| crystal | symmetry | system | method | remark | result |
|---|---|---|---|---|---|
| CeVO4 | I41/a | - | r2SCAN | - | net magnetization 0.17 μB per atom |
| C6H3Cl2NO2 | No. 11 | at 2 GPa | PBEsol+D3 | - | directional harmonic mean hole mass ⟨1/m_h*⟩⁻¹ 3.583 m0 |
| RuTiSi | No. 62 | - | HSE12s | doubtful: the average over energy may be far from the value at the Fermi level itself, and can even change the other way | density of states within about 0.4 eV of the Fermi energy 0.189 states/eV per atom |
| Sn2Mn2Tm | No. 139 | - | PET-OMat-S (machine-learned potential) | - | E_form -0.12 eV/atom |